1. clean Si(001)-(2×1) surface, reaction Ge2H6(g) → Ge2H5* + H* (dissociative adsorption) at neighbouring atoms of two dimers in one row (bare Si and bare Si), 2.36 nm² cell: r2SCAN+rVV10 R(Ge-Si) in the transition-state geometry, new bond 3.16 Å, R(H-Si) in the transition-state geometry, new bond 1.84 Å, d(Ge–H) at the TS (bond cleaved) 1.67 Å, lower bound on the magnitude of the imaginary frequency at the transition state 81 cm^-1